DFT results

## free-standing TiO2 in the rutile structure (P42/mnm, (101) slab, thickness = 6 cation layers), (2×1) surface cell of 50 Å², 7 H2O adsorbed per side
r²SCAN+rVV10 results
remark: not checked against measurements; some molecules are loosely bound and turn easily; sensitive to the arrangement of H
change from the bulk in the spacing between cation layers 1 and 2 (counted from the face with the higher vacuum level): -1.0 %
change from the bulk in the spacing between cation layers 2 and 3 (counted from the face with the higher vacuum level): 0.8 %
change from the bulk in the spacing between cation layers 3 and 4 (counted from the face with the higher vacuum level): -0.6 %
change from the bulk in the spacing between cation layers 4 and 5 (counted from the face with the higher vacuum level): 0.7 %
change from the bulk in the spacing between cation layers 5 and 6 (counted from the face with the higher vacuum level): -0.9 %